First-principles data

With RPBE-D3//r2SCAN+rVV10, we obtain for TaI<sub>5</sub>/α-cristobalite SiO<sub>2</sub>(101), single-silanol density 4.9 nm⁻² (coverage 0.61 × 10¹⁴ cm⁻², molecular state) (remark: the same calculation in r2SCAN+rVV10 missed its lab check) an adsorption energy E<sub>ads</sub> (negative = exothermic) of -0.89 eV. Calculations on the reaction Rh(cod)(Cp)* + O* → Rh(Cp)* + cyclo[CH(O)CH2CH2CHCHCH2CH2CH]* on Rh(111) (cod: 1,5-cyclooctadiene) with r2SCAN+rVV10//rev-vdW-DF2 (remark: this method puts whole depositions too far uphill; the slab's lower magnetic state isn't used) yield a reaction energy at infinite separation of the adsorbed species of -0.77 eV. With scalar-relativistic Hartree-Fock, we obtain for the isolated neutral F–Pb diatomic system (lowest-energy state found, with respect to the isolated atoms) (remark: not checked against measurements; lacks spin-orbit coupling, which matters here) a pair interaction energy at an interatomic distance of 0.9 Å of 145.9 eV, a pair interaction energy at an interatomic distance of 1 Å of 92.40 eV, a pair interaction energy at an interatomic distance of 1.1 Å of 58.14 eV, a pair interaction energy at an interatomic distance of 1.2 Å of 35.05 eV, a pair interaction energy at an interatomic distance of 1.3 Å of 20.08 eV and a pair interaction energy at an interatomic distance of 1.4 Å of 10.68 eV. With r2SCAN+rVV10, we obtain for an Mo(110) substrate with a pseudomorphic Rh coating a lower principal misfit strain (positive if stretched) (against its own fcc (111)) of -4.2 %, a higher principal misfit strain (positive if stretched) (against its own fcc (111)) of 17.3 % and a misfit strain ε<sub>m</sub>, bcc (110) reference at equal volume per atom (tensile positive) of 4.5 %. Calculations on the gas-phase dissociative ionization e⁻ + Si(OH)(OtBu) → Si(OtBu)⁺ + OH + 2 e⁻ with CCSD(T)//ωB97X-D3(BJ) (remark: not checked against measurements) yield a 0 K thermochemical limit for the reaction of 11.19 eV. With PBEsol ΔSCF on r2SCAN geometries, we obtain for an O atom (bonded to 2 Ta at 2.01 to 2.09 Å and 1 Hf at 2.14 Å; 1.7 Å into the amorphous HfO2 from the electrode's outer plane) in a stack of amorphous HfO2 between TaN(001) electrodes with 4.8 more O per nm² (remark: atoms' shifts narrowly missed their lab check; one small model of the interface; the stack has a lower, rebuilt form; the shift's zero is unsure by a few tenths of an eV) an O 1s peak shift toward higher binding energy from the average position in a-HfO<sub>2</sub> at 3 to 5.5 Å from the metal surface of -0.31 eV, an initial-state contribution to the O 1s core-level shift relative to the mean line in the amorphous HfO<sub>2</sub> at 3 to 5.5 Å from the metal of 0.18 eV and a final-state term of ΔE<sub>B</sub>(O 1s) relative to the mean line 3–5.5 Å from the metal in a-HfO<sub>2</sub> of -0.49 eV. Calculations on a Sn<sub>C</sub> center in 4H-silicon carbide (4H, hex. C site, net charge +1, 1 unpaired spin, 1E+20 defects/cc, excl. free-carrier scattering, orientation avg.) with PBEsol (partly with r2SCAN force constants) + T-matrix and Boltzmann transport (remark: the same calculation in r2SCAN missed its lab check on dopants that give free carriers; the defect's scattering is probably a little low; leaves out scattering by the defect's spin or reorientation; rough, as its electronic state depends on the k-points; sensitive to a small gap between the defect's levels) yield a lattice contribution to the thermal conductivity at 200 K of 164 W/mK, a lattice contribution to the thermal conductivity at 400 K of 92.6 W/mK and a lattice contribution to the thermal conductivity at 600 K of 68.8 W/mK. With PBEsol with a finer k-mesh on r2SCAN+rVV10 geometries, we obtain for a short-circuited Pt(001)/PbTiO<sub>3</sub>(001)/Pt(001) capacitor with a tetragonal P4mm film (ferroelectric thickness 17 cation layers, PbO terminal planes, -2% strain along both in-plane axes, fcc platinum contacts strained to match the film, ideally abrupt interfaces, one domain) (remark: the same calculation in HSE06 missed its lab check) a Schottky barrier for electrons Φ<sub>Bn</sub> (P away from the contact) of 1.36 eV, an E<sub>C</sub> − E<sub>F</sub> at the interface that the polarisation points towards of 0.74 eV, a Φ<sub>p</sub> (P pointing away from the interface) of 0.37 eV and a p-type SBH (polarization into the interface) of 0.99 eV. With HSE06 on r2SCAN+rVV10 geometries, we obtain for rutile TiO2 with 2 Al for Ti and 1 O vacancy in 16 formula units (lowest arrangement found, (100) film at -1% biaxial strain, space group Cm) (remark: not checked against measurements; the rutile cell can't hold a distortion that may lower it) a calculated VBM–CBM gap of 3.5 eV. Calculations on gaseous MoF4(SMe) (name: tetrafluoro(methanethiolato)molybdenum) with ωB97M-V//ωB97X-D3(BJ) (remark: not checked against measurements) yield an adiabatic electron affinity of 2.85 eV. Calculations on the band of the rock of CH3 bonded to N (mixed with the antisymmetric deformation of CH3 bonded to N; the highest in wavenumber of 4 such; 4 modes per cell) at the reacting site after the step Hf(NMe2)4 → Hf(NMe2)3* + NMe2* on bare Ru(0001) (1.0 nm² cell) with r2SCAN+rVV10 (remark: such values missed their lab check in r2SCAN+rVV10; the product may have lower forms) yield a harmonic band position averaged over modes with intensities as weights of 1265 cm-1 and a harmonic band position after H → D exchange of 1175 cm-1. With rev-vdW-DF2//r2SCAN+rVV10, we obtain for AlMe3 adsorbed on fluorinated β-Ga2O3(010), with 2.9 terminal F and 8.7 bridging F per nm² (coverage 0.73 per nm², reacted: split into AlC2H6 (on F) and CH3 (on Ga), 1 Al-C bond opened) (remark: not checked against measurements; counts from the monomer, though the vapour can be largely dimers; the surface is metastable, as it has a lower form; other products may be lower) an adsorption energy with surface reaction, referenced to the gas-phase molecule (exothermic negative) of -3.26 eV. Calculations on the gas-phase dissociative ionization e⁻ + Mo(NtBu)(NMe2) → Mo(NMe2)⁺ + NtBu + 2 e⁻ with r2SCAN-D4//ωB97X-D3(BJ) (remark: not checked against measurements) yield a 0 K thermochemical limit for the reaction of 10.68 eV. With ωB97M-V//ωB97X-D3(BJ), we obtain for the loss of Br⁻ from BFBr<sub>2</sub> on gas-phase electron attachment to leave neutral BFBr (remark: not checked against measurements) a 0 K thermochemical limit for the reaction of 1.09 eV. Calculations on F on O's site in amorphous Ga-Zn oxide (Ga:Zn = 2:1) (at an O site originally bonded to Ga at 1.89 Å, Ga at 1.93 Å, Ga at 1.96 Å, Fermi level at the conduction band minimum, against ½F2 and ½O2) with HSE06 (relaxed in HSE06) (remark: a learned potential made the glass; not checked against measurements; one site in one model; includes a lasting rearrangement of the glass) yield an E<sub>form</sub>, charge state -1 of -0.53 eV. With r2SCAN with HSE06 band edges, we obtain for a Mn<sub>i</sub> center in Ge (germanium) (remark: an unsure finite-size correction; a lower state may be missing; a charge may not be stable; this method missed its lab check on levels) a zero-phonon energy for electron capture at a centre of charge +2 of 0.48 eV, a reorganization energy for electron capture by the q = +2 defect of 0.08 eV, an average phonon energy for electron capture in charge state +2 of 23 meV, a S (Huang–Rhys, lower bound) for e⁻ capture at q = +2 of 3.6, a classical energy barrier to non-radiative electron capture by the defect in charge state +2 of 0.48 eV and an emission bandwidth at 300 K for electron capture by a center of charge +2 of 0.16 eV.